Formula  Symmetry  Theory  Mean plasma frequency [eV]
Hf4S  P2/c  r2SCAN, from the Fermi surface  2.58
Nb2N3  Pnma  r2SCAN, from the Fermi surface  2.62
Y4RuIn3  P4/mmm  r2SCAN, from the Fermi surface  3.52
Ba3Nb2S7  I4/mmm  r2SCAN, from the Fermi surface  2.95